Computed values

ωB97X-D3(BJ) predicts that gaseous MgCp(OtBu)⁻ (doublet, anion of: (tert-butoxo)(cyclopentadienyl)magnesium) (remark: the ion is at best metastable) has a Mg Hirshfeld charge of 0.13 e, a net Hirshfeld charge on the C₅H₅ ligand of -0.58 e, a Hirshfeld charge q(OtBu) of -0.55 e, a Hirshfeld atomic spin population of magnesium of 0.77, a cyclopentadienyl ligand spin population from Hirshfeld analysis of 0.17 and a Hirshfeld spin density on the OtBu ligand of 0.06.